Computed values

PET-OMAD-S (machine-learned potential) gives MoW2O9 in Cmmm a cell volume per atom of 15 A^3/atom. PBE predicts that ordered Hg₀.₅Zn₀.₅S₀.₅Se₀.₅ in No. 160 has a cell volume per atom of 25 A^3/atom.